Simulation summary

| Formula | System | Theory | Remark | Quadrupole coupling C_Q of ¹⁷O [MHz] |
|---|---|---|---|---|
| amorphous InGaZnO₄ (a-InGaZnO₄) | O atom (bonded to 1 In, 1 Ga and 2 Zn; 2.86 Å from the defect) at interstitial H (charge -1; as a hydroxyl; nearest metals Ga at 2.5 Å, In at 2.6 Å, Zn at 2.8 Å, Zn at 2.9 Å and In at 3.1 Å) | HSE06 on r2SCAN geometries | such values missed their lab check; a learned potential made the glass; it may ionize in a larger cell; metals trap two of the electrons, and in HSE06 such forms are almost never as stable as charge +1 | -1.73 |